Formula	Symmetry	System	Theory	Remark	Average DOS within approximately ±0.2 eV of the Fermi level [states/eV per atom]
BaCu₂Al (010) surface	Pmmn	d_slab = 3.5 Å	r2SCAN	doubtful	0.718